First-principles data

compound & space group & method & result \\
\hline
Ga$_6$RhRu$_5$ & Immm & r2SCAN & electrons per atom (filled shells, Ga 4p) 2.0; band centre from the Fermi level (filled shells, Ga 4p) -4.04 eV \\
SnPb$_2$S$_3$ & Imm2 & r2SCAN+rVV10 & electrons per atom (filled shells, Pb 6s) 1.9; band centre from the valence band top (filled shells, Pb 6s) -7.87 eV; electrons per atom (filled shells, Pb 6p) 1.5; electrons per atom (filled shells, Sn 5s) 1.9; band centre from the valence band top (filled shells, Sn 5s) -5.94 eV; electrons per atom (filled shells, Sn 5p) 1.6 \\
Ru2TaSi & I4/mmm & r2SCAN & electrons per atom (filled shells, Ru 4d) 7.4; band centre from the Fermi level (filled shells, Ru 4d) -3.32 eV; electrons per atom (filled shells, Ta 5d) 3.7; band centre from the Fermi level (filled shells, Ta 5d) -3.98 eV; electrons per atom (filled shells, Si 3p) 2.8; band centre from the Fermi level (filled shells, Si 3p) -5.09 eV \\
C$_{13}$H$_{17}$N$_3$O$_4$ & P$\bar{1}$ & r2SCAN+rVV10 & electrons per atom (filled shells, C 2p) 2.6; band centre from the valence band top (filled shells, C 2p) -5.82 eV; electrons per atom (filled shells, H 1s) 0.6; band centre from the valence band top (filled shells, H 1s) -5.82 eV; electrons per atom (filled shells, O 2p) 4.7; band centre from the valence band top (filled shells, O 2p) -3.56 eV \\
Bi$_{12}$SbO$_{20}$ & I23 & r2SCAN & electrons per atom (filled shells, Sb 5p) 1.2; band centre from the Fermi level (filled shells, Sb 5p) -7.29 eV; electrons per atom (filled shells, O 2p) 4.8; band centre from the Fermi level (filled shells, O 2p) -5.34 eV \\
UHg$_3$F$_6$ & P$\bar{3}$1m & r2SCAN+rVV10 & electrons per atom (filled shells, Hg 5d) 10; band centre from the Fermi level (filled shells, Hg 5d) -7.09 eV; electrons per atom (filled shells, U 6d) 1.3; band centre from the Fermi level (filled shells, U 6d) -6.08 eV; electrons per atom (filled shells, U 5f) 2.5; band centre from the Fermi level (filled shells, U 5f) -3.29 eV \\
VNb$_3$AgS$_8$ & R3m & r2SCAN+rVV10 & electrons per atom (filled shells, Ag 4d) 9.8; band centre from the Fermi level (filled shells, Ag 4d) -4.52 eV; electrons per atom (filled shells, Nb 4d) 4.1; electrons per atom (filled shells, V 3d) 3.7; band centre from the Fermi level (filled shells, V 3d) -2.63 eV; electrons per atom (filled shells, S 3p) 4.4 \\
ordered Hg$_{0.5}$Zn$_{0.5}$Te & Pmn2$_1$ & r2SCAN+rVV10 & electrons per atom (filled shells, Hg 5d) 10; band centre from the valence band top (filled shells, Hg 5d) -7.11 eV; electrons per atom (filled shells, Zn 3d) 10; band centre from the valence band top (filled shells, Zn 3d) -7.28 eV; electrons per atom (filled shells, Te 5s) 1.9; band centre from the valence band top (filled shells, Te 5s) -11.45 eV \\
VCdO$_3$F & P2$_1$/m & r2SCAN & electrons per atom (filled shells, Cd 4d) 9.9; band centre from the valence band top (filled shells, Cd 4d) -5.88 eV; electrons per atom (filled shells, V 3d) 2.9; band centre from the valence band top (filled shells, V 3d) -3.13 eV; electrons per atom (filled shells, O 2p) 4.8; band centre from the valence band top (filled shells, O 2p) -2.15 eV \\
VOF$_3$ (vanadium oxytrifluoride) & P2$_1$/c & r2SCAN+rVV10 & electrons per atom (filled shells, V 3d) 2.7; band centre from the valence band top (filled shells, V 3d) -3.32 eV; electrons per atom (filled shells, O 2p) 4.5; band centre from the valence band top (filled shells, O 2p) -1.83 eV; electrons per atom (filled shells, F 2p) 5.4; band centre from the valence band top (filled shells, F 2p) -2.33 eV \\
CsAmS2 & R-3m & r2SCAN+rVV10 & electrons per atom (filled shells, Cs 5p) 5.9; band centre from the Fermi level (filled shells, Cs 5p) -9.13 eV; electrons per atom (filled shells, Am 6d) 1.9; electrons per atom (filled shells, Am 5f) 6.4; band centre from the Fermi level (filled shells, Am 5f) -0.95 eV; electrons per atom (filled shells, S 3p) 4.7 \\
HfRhGa5 & P4/mmm & r2SCAN & electrons per atom (filled shells, Hf 5d) 3.3; band centre from the Fermi level (filled shells, Hf 5d) -3.21 eV; electrons per atom (filled shells, Rh 4d) 8.4; band centre from the Fermi level (filled shells, Rh 4d) -3.45 eV; electrons per atom (filled shells, Ga 4s) 1.0; band centre from the Fermi level (filled shells, Ga 4s) -7.20 eV \\
Fe$_4$MnW & F$\bar{4}$3m & r2SCAN & electrons per atom (filled shells, W 5d) 5.1; band centre from the Fermi level (filled shells, W 5d) -2.99 eV; electrons per atom (filled shells, Mn 3d) 5.6; band centre from the Fermi level (filled shells, Mn 3d) -2.62 eV; electrons per atom (filled shells, Fe 3d) 6.8; band centre from the Fermi level (filled shells, Fe 3d) -2.71 eV \\
Ag$_2$CuCa$_3$ & Pnma & r2SCAN & electrons per atom (filled shells, Cu 3d) 9.9; band centre from the Fermi level (filled shells, Cu 3d) -2.91 eV; electrons per atom (filled shells, Ag 4d) 9.9; band centre from the Fermi level (filled shells, Ag 4d) -5.17 eV \\
BiNa$_2$KBr$_6$ & R3 & r2SCAN+rVV10 & electrons per atom (filled shells, K 3p) 6.0; band centre from the valence band top (filled shells, K 3p) -11.86 eV; electrons per atom (filled shells, Bi 6s) 2.0; band centre from the valence band top (filled shells, Bi 6s) -9.11 eV; electrons per atom (filled shells, Bi 6p) 2.0; electrons per atom (filled shells, Br 4p) 5.6 \\
C$_5$H$_9$NO$_3$ & P2$_1$/c & r2SCAN+rVV10 & electrons per atom (filled shells, C 2p) 2.6; band centre from the valence band top (filled shells, C 2p) -4.82 eV; electrons per atom (filled shells, H 1s) 0.7; band centre from the valence band top (filled shells, H 1s) -5.18 eV; electrons per atom (filled shells, O 2p) 4.6; band centre from the valence band top (filled shells, O 2p) -3.52 eV \\